Computed values

Formula & Space group & Case & Theory & Remark & Result \\
\hline
the gas-phase reaction MoO2(acac)2 + cyclo[NHSiH2NHSiH2] → MoO2(NHSiH2NHSiH2OC(CH3)(CHC(O)(CH3)))(acac) & - & second reactant: a molecular model of a silazane ring of two Si; surface modeled: silicon nitride; acac: acetylacetonate & transition-state theory with Eckart tunneling on ωB97M-V//ωB97X-D3(BJ) (ωB97X-V for some structures) & not checked against measurements; another of the model's groups binds in the highest saddle, which may lie too low; a structure keeps a stray imaginary mode; part of the path wasn't followed, so the barrier may be higher & log10 of the bimolecular rate constant in cm³/(molecule·s) at 100 °C (high-pressure limit) -20.1; log10 of the bimolecular rate constant in cm³/(molecule·s) at 200 °C (high-pressure limit) -19.4; log10 of the bimolecular rate constant in cm³/(molecule·s) at 300 °C (high-pressure limit) -18.8; log10 of the bimolecular rate constant in cm³/(molecule·s) at 400 °C (high-pressure limit) -18.5 \\
O penetration into Ru(10$\bar{1}$0) & - & most weakly bound O adatom at a coverage of 10.1 atoms/nm² (7 per cell), the rest remaining adsorbed, from its most stable surface site to its most stable subsurface site within 2.15 Å of the surface & BEEF-vdW on rescaled rev-vdW-DF2 geometries & not checked against measurements; a lower route may have been missed; the saddle leads to a state with another adatom moved & overall ΔE‡ (no ZPE correction) 2.65 eV \\
NNb & P$\bar{6}$m2 & interstitial Li atom & r²SCAN & not checked against measurements & solution energy of Li relative to bulk Li 2.58 eV \\
pristine Rh(111) & - & ordered monolayer of the phosphonic acid C11H25O4P (R-PO(OH)2 → RPO3H* + ½ H2, R = 11-hydroxyundecyl), areal density 3.22 nm⁻², 1-molecule supercell & BEEF-vdW on rev-vdW-DF2 geometries & not checked against measurements & energy of reaction per attached molecule starting from the unfunctionalised substrate and the gas (negative if downhill) -1.85 eV; WF of the uncoated surface 5.37 eV \\
MoCl$_{5}$ on a fluorinated monoclinic HfO$_{2}$(001) slab with 7.6 F in bridging sites per nm² & - & adsorbed as the whole molecule, 0.95 per square nanometre & r2SCAN+rVV10 & not checked against measurements; one of several forms of this termination; the surface is metastable, as it has a lower form & electronic adsorption energy ΔE$_{ads}$, exothermic negative -1.78 eV \\
amorphous gallium-zinc oxide (1:2 Ga:Zn) & - & O atom (bonded to 4 Zn; 2.92 Å from the defect) at an O vacancy holding one H (charge +1; as H on metal; the missing O was bonded to 1 Ga and 3 Zn; nearest metals Zn at 1.8 Å, Zn at 1.9 Å, Zn at 2.8 Å, Ga at 3.0 Å and Zn at 3.2 Å) & r²SCAN & not checked against measurements; a learned potential made the glass; includes a lasting rearrangement of the glass; without the cell's charged background, about 0.2 eV higher per unit of positive charge; with the core hole its sign may differ & initial-state O 1s core-level binding energy shift relative to the O average in the defect-free film 0.03 eV; initial-state O 1s core-level binding energy shift relative to the same atom in the defect-free structure 0.03 eV \\
gaseous Si2H5 & - & name: disilanyl radical & binary-encounter-Bethe (BEB) theory on G0W0 levels//ωB97X-D3(BJ) & not checked against measurements & k$_{iz}$ (Maxwellian, T$_{e}$ = 2 eV) 4.1e-16 m³/s; k$_{iz}$ (Maxwellian, T$_{e}$ = 3 eV) 2.9e-15 m³/s; k$_{iz}$ (Maxwellian, T$_{e}$ = 5 eV) 1.7e-14 m³/s; k$_{iz}$ (Maxwellian, T$_{e}$ = 10 eV) 8e-14 m³/s \\
Al$_{3}$Ni$_{2}$ & P$\bar{3}$m1 & Ga atom occupying an Al lattice site, lowest-energy inequivalent site & optB86b-vdW on r2SCAN geometries & not checked against measurements & solution energy of Ga relative to bulk Ga and bulk Al 0.31 eV \\